Simulation summary

According to MACE-MPA-0 (machine-learned potential), Pt$_{3}$CoGeSi$_{3}$ (Pm) has a bulk elastic modulus of 185 GPa.
According to vdW-DF-cx, Cd4Se3Te (Cm) (remark: doubtful: the gap is so narrow that the bands may be inverted) has a m$_{e}$* of 0.04 m_0.
At the PBEsol level, InAlPAs (Pmm2) (uniaxial strain ε = +0.5% along [001]) (remark: without LO-TO splitting) shows a highest Γ-point phonon frequency of 398 cm⁻¹.
According to HSEsol, cubic perovskite SrZrO$_{3}$ (under 5 GPa pressure) has a theoretical lowest direct bandgap of 5.215 eV.
At the PET-OMat-S (machine-learned potential) level, ordered Mg$_{0.5}$Zn$_{0.5}$O (R3m) (+1.2% (0001) biaxial strain) shows a volume of 12.5 A^3/atom.
According to revPBE, BaCaSn$_{2}$O$_{6}$ (P4/mmm) (-2.4% (001) biaxial strain) has a theoretical VBM–CBM gap of 2.23 eV.
According to LAK, Al$_{2}$B$_{3}$N$_{5}$ (R3m) has a theoretical VBM–CBM gap of 3.75 eV.
According to SevenNet-l3i5 (machine-learned potential), GaWN$_{2}$ (P6$_{3}$/mmc) has a formation energy of -0.19 eV per atom.